Simulation summary

Formula	Symmetry	Functional	Result
orthorhombic lithium zinc vanadate	Ima2	DFT-HSE06	calculated direct band gap 3.68 eV
K2NiP2	Cmcm	DFT-r2SCAN	calculated energy gap 0.0 eV